Computed values

crystal & symmetry & method & remark & ΔH_mix relative to TiRh2 (Cmmm) and TiAu2 (Cmmm) [meV per atom] \\
\hline
Ti2Rh3Au & P2/m & DFT (r2SCAN) & doubtful: the cell and its end members may not have kept one structure & -13.49 \\